## RhCl(PF₃)₂* → Rh(PF₃)₂* + Cl* on Rh(111) precovered with 12.7 H/nm², lateral cell area: 1.57 nm²
rev-vdW-DF2 results
Rh–Cl distance in the transition state, breaking bond: 3.09 Å
ν‡ (magnitude of the imaginary frequency, fixed slab): 53 1/cm
net QTAIM charge on the adsorbate in the transition state: -0.30 e
ZPE difference between transition state and initial state: -0.01 eV

## Al(CH₃CH(CH₂)CH₃)2(ad) + RhCl₃(ad) → Al(CH₃CH(CH₂)CH₃)2Cl(ad) + RhCl₂(ad) on RhAl(110) (Al/Rh-terminated)
rev-vdW-DF2 results
Rh–Cl distance in the transition state, breaking bond: 2.73 Å
Al–Cl distance in the transition state, forming bond: 3.38 Å
ν‡ (magnitude of the imaginary frequency, fixed slab): 80 1/cm
net QTAIM charge on the adsorbate in the transition state: -1.14 e
ZPE difference between transition state and initial state: 0.06 eV

## the reaction RhCl(CO)2* + SiH3* → Rh(CO)2* + SiH3Cl* on Si-terminated MnP-type RhSi(011) (axes b < a < c)
rev-vdW-DF2 results
remark: further bonds break past the saddle
Rh–Cl distance in the transition state, breaking bond: 2.51 Å
Cl–Si distance in the transition state, forming bond: 2.86 Å
ν‡ (magnitude of the imaginary frequency, fixed slab): 82 1/cm
net QTAIM charge on the adsorbate in the transition state: -0.42 e
ZPE difference between transition state and initial state: -0.03 eV